Computed values

crystal & case & theory & remark & result \\
\hline
one P atom filling a single Si vacancy 2.6 Å beneath the Si/Ti-terminated (0001) facet of Ti5Si3 & - & rev-vdW-DF2 & - & P height above the topmost atoms of the clean surface -2.61 Å; off-centre displacement of the phosphorus atom 0.06 Å; r(P–nearest Ti) 2.54 Å; r(P–nearest Si) 3.06 Å; Bader charge of the phosphorus atom -1.76 e; max. host atom displacement 0.07 Å \\
SiH2Cl2/NiSi2(111) (Si-terminated) & - & detailed balance with unit sticking on r2SCAN+rVV10//rev-vdW-DF2 & the same calculation in rev-vdW-DF2 missed its lab check on binding energies & log₁₀ of the desorption rate coefficient in s⁻¹ at 200 °C 12.4; log₁₀ of the desorption rate coefficient in s⁻¹ at 300 °C 12.8; log₁₀ of the desorption rate coefficient in s⁻¹ at 400 °C 13.1 \\
zircon (ZrSiO4) & point defect Y_Zr & r2SCAN with HSE06 band edges + a polaron self-interaction correction & this method missed its lab check on levels & E_ZPL (electron capture, initial charge 0) 5.64 eV; reorganization energy for electron capture by the q = 0 defect 1.05 eV; average vibrational quantum for electron capture by a centre of charge 0 75 meV; lower bound on the HR factor for electron capture at charge 0 13.9; classical electron capture barrier ΔEb (initial charge 0) 5.04 eV; 300 K emission peak width (FWHM) for capture of a CBM electron by the 0 charge state 0.70 eV \\
clean Mo(110) & reaction CHO2* → H* + CO2 at a full inhibitor layer of HCOOH (bound by HCOOH → CHO2* + ½ H2; 7.2 per nm²), surface cell area 1.54 nm² & rev-vdW-DF2//r2SCAN+rVV10 & r2SCAN+rVV10 missed its lab check on layers' densities and losses; a higher saddle may lie on the way & reaction barrier 1.48 eV \\
bare AlN(10-10) & C atom (bonded to 3 H and C) of intact adsorbed EtSH, coverage 1.08 per nm² & HSE06 ΔSCF on r2SCAN+rVV10 geometries & not checked against measurements; at best metastable, as a reacted form is lower & C 1s binding energy shift relative to C bonded to 3 H and C in gas-phase ethanethiol -0.41 eV \\
bare (0001)-oriented α-Al2O3 substrate & ordered monolayer of the thiol C12H26S (R-SH → RS* + H*, R = dodecyl, H* on a surface anion), 3.41 × 10¹⁴ molecules/cm², 2 per cell & rev-vdW-DF2 & not checked against measurements & reaction energy per molecule relative to the uncoated surface and gas-phase molecules (negative = favorable) -2.34 eV; area-normalised energy of reaction between the uncoated substrate and the vapour (negative when exothermic) -8.0 eV/nm² \\
amorphous In-Ga-Zn-O (In:Ga:Zn = 1:3:2) & In atom (neighbours O at 2.12, 2.15, 2.16, 2.24, 2.29 and 2.32 Å; nearest metal Ga at 3.02 Å; 2.46 Å from the defect) at interstitial H (charge +1; as a hydroxyl; nearest metals Zn at 2.4 Å, In at 2.5 Å, In at 2.8 Å, Ga at 2.9 Å and Zn at 2.9 Å) & LAK ΔSCF on r2SCAN geometries & not checked against measurements; a learned potential made the glass; without the cell's charged background, about 0.2 eV higher per unit of positive charge & EB(In 3d) − ⟨EB(In 3d, defect-free film)⟩ 0.27 eV \\
amorphous TiO2 surface with an OH density of 4.1 nm⁻² & reaction Hf(OtBu)4 → Hf(OtBu)3* + OtBu* (Hf(OtBu)4 = tetrakis(tert-butoxo)hafnium), surface cell area 1.46 nm² & ωB97M-V//r2SCAN+rVV10 & r2SCAN+rVV10 missed its lab check on barriers; crowded by its periodic images; one patch of a glass that a learned potential made & activation barrier from the adsorbed state 0.46 eV; transition-state energy referenced to the reactants at infinite separation -2.12 eV \\